{"formula": "RbLaSeTe", "sg": "R3m, no. 160", "xc": "DFT (r2SCAN)", "mass density [g/cc]": 4.749, "average nearest-neighbor distance ⟨d_NN⟩ [angstrom]": 3.227, "length of lattice vector a [angstrom]": 4.594, "length of lattice vector c [angstrom]": 24.73, "avg. NN distance at the Rb site (6 neighbors) [angstrom]": 3.598}
{"formula": "Co4GaSn3", "sg": "Pmmm, no. 47", "xc": "DFT (r2SCAN)", "mass density [g/cc]": 9.539, "average nearest-neighbor distance ⟨d_NN⟩ [angstrom]": 2.604, "length of lattice vector a [angstrom]": 3.085, "lattice parameter b [angstrom]": 4.316, "length of lattice vector c [angstrom]": 8.650, "mean interatomic distance between tin and its 8 nearest neighbouring atoms [angstrom]": 2.666}
{"formula": "Au2Ag2In3Sn5", "sg": "Fmm2", "xc": "DFT (r2SCAN)", "mass density [g/cc]": 8.663, "average nearest-neighbor distance ⟨d_NN⟩ [angstrom]": 2.879, "length of lattice vector a [angstrom]": 9.397, "lattice parameter b [angstrom]": 9.412, "length of lattice vector c [angstrom]": 13.42, "mean interatomic distance between indium and its 4 nearest neighbouring atoms [angstrom]": 2.887}
{"formula": "CaAg2Se4", "sg": "I4_1/a, no. 88", "xc": "DFT (r2SCAN)", "mass density [g/cc]": 5.507, "average nearest-neighbor distance ⟨d_NN⟩ [angstrom]": 2.580, "length of lattice vector a [angstrom]": 7.476, "length of lattice vector c [angstrom]": 12.34, "avg. NN distance at the Se site (2 neighbors) [angstrom]": 2.517}
{"formula": "corundum-type Mn2O3", "xc": "DFT (r2SCAN)", "mass density [g/cc]": 5.168, "average nearest-neighbor distance ⟨d_NN⟩ [angstrom]": 1.985, "length of lattice vector a [angstrom]": 5.053, "length of lattice vector c [angstrom]": 13.77, "avg. NN distance at the Mn site (6 neighbors) [angstrom]": 2.026, "experiment": "a = 5.04, c = 14.12 Å (corundum); Mn2O3 (bixbyite, Ia-3): density = 5.02 g/cm³ (mineral, cubic form stabilised by trace Fe)"}
{"formula": "RuPd5", "sg": "P-62m", "xc": "DFT (r2SCAN)", "remark": "doubtful: two programs disagree under PBEsol", "mass density [g/cc]": 11.94, "average nearest-neighbor distance ⟨d_NN⟩ [angstrom]": 2.713, "length of lattice vector a [angstrom]": 4.747, "avg. NN distance at the Ru site (12 neighbors) [angstrom]": 2.740}
{"formula": "SrSi2", "sg": "P4/nmm, no. 129", "xc": "DFT (r2SCAN)", "mass density [g/cc]": 3.346, "average nearest-neighbor distance ⟨d_NN⟩ [angstrom]": 2.748, "length of lattice vector a [angstrom]": 4.564, "length of lattice vector c [angstrom]": 6.850, "avg. NN distance at the Si site (4 neighbors) [angstrom]": 2.540, "experiment": "SrSi2 (cubic, P4332): density = 3.35 g/cm³"}
{"formula": "Sr2Pd2Mn2SiGe3", "sg": "C2", "xc": "DFT-PBEsol", "mass density [g/cc]": 6.610, "average nearest-neighbor distance ⟨d_NN⟩ [angstrom]": 2.606, "length of lattice vector a [angstrom]": 5.993, "lattice parameter b [angstrom]": 10.42, "length of lattice vector c [angstrom]": 5.985, "∠(a, c) of the conventional cell [degrees]": 90.18}